r2SCAN run on WAl5 (P6322), V substituting for Al (site 1 of 3), 1 in 40 finished: a-axis length = 4.863 Å, cell length c = 8.823 Å, mean dopant-site bond length (CN = 12) = 2.767 Å, volumetric strain based on volume per atom = -0.345 %